First-principles data

Q: What does r²SCAN give for cubic InTl2LiF6 (Fm-3m)?
A: The high-frequency dielectric constant ε∞ (r2SCAN) is 2.97.

Task: estimate the r²SCAN result for cubic TiH3 (Pm-3n).
Answer: magnetization M 0.00 μB per atom

Task: estimate the GGA-PBEsol result for trigonal NiMoP8 (P-31c) (wavelength: 633, thickness: 10).
Answer: b* 1, chroma C* 1, total solar absorptance of a smooth, flat surface 45 %, visible light transmission (VLT) at 10 nm film thickness 17 %, energy width of the hyperbolic regime 0.00 eV and reflectance difference between polarizations at 633 nm 4 points

Task: estimate the HSE result for AgBe3ScS5 (R3m).
Answer: calculated energy band gap 1.91 eV

Task: estimate the r²SCAN result for monoclinic TlAuSe2O8 (C2/m).
Answer: magnetization M 0.00 μB per atom

Task: estimate the r²SCAN result for parkerite-type Bi2Pd3Se2.
Answer: heat of formation -0.38 eV atom⁻¹

Task: estimate the r2SCAN+rVV10, averaged at 300 K result for cubic PtSeS (F-43m).
Answer: direction-averaged hole mass 2.542 mₑ

Task: estimate the r²SCAN result for rhombohedral Th2MgN2S2 (R-3m).
Answer: magnetization M 0.00 μB per atom